Calculated properties

[rev-vdW-DF2 on r²SCAN+rVV10 geometries] amorphous hydrogenated silicon carbonitride (a-SiCN:H) containing 21 at.% hydrogen (Si46N32C26H28 model), reaction Si-H + HBr → Si-Br + H2 of one molecule with one Si-H bond, mean over 3 typical bonds (remark: barely checked against measurements; the glass is a bond-switching model; this glass's gap and easiest reactions may be those of defects; probably about 0.2 eV too low, to judge by coupled cluster on molecules; many such bonds gave no path): E(TS) − E(free molecule) − E(empty glass) = 1.18 eV, reaction barrier measured from the molecule's most stable state beside the bond = 0.60 eV